| compound | symmetry | theory | remark | highest optical phonon frequency at Γ [cm⁻¹] |
|---|---|---|---|---|
| PtPd2In | P4/mmm | PET-MAD-S 1.6 (machine-learned potential) | without LO-TO splitting | 193 |